DFT results

* Ca2HfMoO6 (P21/c, monoclinic): r2SCAN+U per-axis rms displacement of Ca atoms from equilibrium at 298 K 0.083 Å, per-axis rms displacement of Hf atoms from equilibrium at 298 K 0.056 Å, per-axis rms displacement of Mo atoms from equilibrium at 298 K 0.053 Å, per-axis rms displacement of O atoms from equilibrium at 298 K 0.081 Å
* huntite-type TbAl3(BO3)4: r2SCAN meta-GGA rms vibrational amplitude of oxygen in the c direction at 298 K 0.080 Å, rms vibrational amplitude of oxygen in a direction perpendicular to c at 298 K 0.068 Å
* MgZnMoO4 (Imma): r2SCAN+U magnetic moment 0.00 μ_B/atom
* La3Y13O24 (C2, monoclinic), p-type carriers: HSE06 with spin–orbit coupling thermopower at 900 K for a doping level of 1e+18 cm⁻³ 768 μV/K, thermopower at 900 K for a doping level of 1e+19 cm⁻³ 569 μV/K, thermopower at 900 K for a doping level of 1e+20 cm⁻³ 371 μV/K, thermopower at 900 K for a doping level of 1e+21 cm⁻³ 177 μV/K
* alpha-MnF4: r2SCAN+U (remark: without LO-TO splitting) highest Γ-point phonon frequency 766 1/cm
* InS (Pnnm, orthorhombic), p-type carriers: r2SCAN with spin–orbit coupling largest ratio of power factor to scattering time at 300 K 7.0 ×10¹⁰ W/(m K² s), largest ratio of power factor to scattering time at 600 K 19 ×10¹⁰ W/(m K² s), largest ratio of power factor to scattering time at 900 K 34 ×10¹⁰ W/(m K² s)
* demicheleite-(Cl) (BiSCl): r2SCAN and r2SCAN+rVV10 highest longitudinal-optic (LO) polar mode frequency 310 1/cm
* Sr2GaGeP (P21/m, monoclinic): HSE06 with spin–orbit coupling Seebeck coefficient S of the undoped material at 300 K 231 μV/K, Seebeck coefficient S of the undoped material at 600 K 126 μV/K, Seebeck coefficient S of the undoped material at 900 K 90 μV/K